Computed values

crystal & space group & case & method & r2SCAN phonon-limited temperature coefficient of resistivity α at 300 K with any correction for spin-orbit coupling [% per K] \\
\hline
SrLa3Te4 & Cmmm & - & Ziman's formula (on r2SCAN's electron-phonon coupling, with PBEsol's spin-orbit correction) & 0.341 \\
A15 Zr₃Au & Pm-3n & - & Ziman's formula (on r2SCAN's electron-phonon coupling, with PBEsol's spin-orbit correction) & 0.355 \\
delta-AuSn & P6₃/mmc & - & Ziman's formula (on r2SCAN's electron-phonon coupling, with PBEsol's spin-orbit correction) & 0.340 \\
LaPt2B2C & I4/mmm & - & Ziman's formula (on r2SCAN's electron-phonon coupling, with PBEsol's spin-orbit correction) & 0.414 \\
Hf2ZrC3 & P-3m1 & - & Ziman's formula (on r2SCAN's electron-phonon coupling, with PBEsol's spin-orbit correction) & 0.509 \\
Ta₄Ru & R-3m & spin-orbit: if heavy & Ziman's formula (on r2SCAN's electron-phonon coupling, with PBEsol's spin-orbit correction) & 0.359 \\
Ta₄GeC₂ & Cmcm & - & Ziman's formula (on r2SCAN's electron-phonon coupling, with PBEsol's spin-orbit correction) & 0.381 \\
Zr₅AlSb₃ & P6₃/mcm & - & Ziman's formula (on r2SCAN's electron-phonon coupling, with PBEsol's spin-orbit correction) & 0.364 \\
TaZnGa₂ & P4/mmm & spin-orbit: if heavy & Ziman's formula (on r2SCAN's electron-phonon coupling, with PBEsol's spin-orbit correction) & 0.346 \\
BaAgInSn2 & I4mm & - & Ziman's formula (on r2SCAN's electron-phonon coupling, with PBEsol's spin-orbit correction) & 0.341 \\
Pd₈Sn₂Ge & P4/mmm & - & Ziman's formula (on r2SCAN's electron-phonon coupling, with PBEsol's spin-orbit correction) & 0.349 \\
BiSc₃Te₂ & Cmcm & spin-orbit: if heavy & Ziman's formula (on r2SCAN's electron-phonon coupling, with PBEsol's spin-orbit correction) & 0.364 \\
Ti₃WC₄ & I4/mmm & - & Ziman's formula (on r2SCAN's electron-phonon coupling, with PBEsol's spin-orbit correction) & 0.425 \\
YThN2 & R-3m & - & Ziman's formula (on r2SCAN's electron-phonon coupling, with PBEsol's spin-orbit correction) & 0.405 \\
hcp Hf & - & - & Ziman's formula (on r2SCAN's electron-phonon coupling, with PBEsol's spin-orbit correction) & 0.346 \\
YHf₂N₂ & Immm & - & Ziman's formula (on r2SCAN's electron-phonon coupling, with PBEsol's spin-orbit correction) & 0.417 \\
Ta₂N & P-3m1 & spin-orbit: if heavy & Ziman's formula (on r2SCAN's electron-phonon coupling, with PBEsol's spin-orbit correction) & 0.391 \\
Ta₃W₂Os & Cmmm & - & Ziman's formula (on r2SCAN's electron-phonon coupling, with PBEsol's spin-orbit correction) & 0.364 \\
ordered W₀.₅Mo₀.₅C & Pmm2 & - & Ziman's formula (on r2SCAN's electron-phonon coupling, with PBEsol's spin-orbit correction) & 0.535 \\
ZrTaC₂ & R-3m & - & Ziman's formula (on r2SCAN's electron-phonon coupling, with PBEsol's spin-orbit correction) & 0.447 \\
TaV₂C & Cmcm & - & Ziman's formula (on r2SCAN's electron-phonon coupling, with PBEsol's spin-orbit correction) & 0.428 \\